{"formula": "4H-silicon carbide", "case": "substitutional Na on the C site, polytype 4H, h site, charge q = +3, relaxed off-site into a configuration resembling Na_i–V_C, free-carrier scattering omitted, defect density 1e20/cm³, directional average", "xc": "PBEsol (partly with r2SCAN force constants) + T-matrix and Boltzmann transport", "remark": "the same calculation in r2SCAN missed its lab check on dopants that give free carriers; the defect's scattering is probably a little low; from a small supercell, whose images affect the defect strongly; rough, as a distortion around the defect is nearly unstable", "reduction in lattice thermal conductivity at room temperature [%]": 70, "Δ(1/κ) at room temperature [m K/kW]": 5.6}